According to PET-OMAD-S (machine-learned potential), BaCaTe2 (space group P4/mmm) has an energy of formation of -1.63 eV per atom.
At the DFT-PBEsol level, Ir₃MoSi₅ (space group P3m1, No. 156) shows an energy of formation of -0.49 eV per atom.
At the DFT (r2SCAN) level, W₃Ti (space group Immm, No. 71) shows a lattice constant a of 3.160 Å, a lattice constant b of 4.460 Å, a lattice constant c of 9.028 Å, a density of 15.64 g/cm³ and a mean distance to the nearest neighbour of 2.715 Å.
According to DFT (r2SCAN), Fe₃CrLi₄O₈ (space group P2/m, No. 10) (-0.8% biaxial strain in the (001) plane) has a longest distance from Li to its first shell of neighbours of 2.144 Å and a strain normal to the (001) plane of 0.421 %.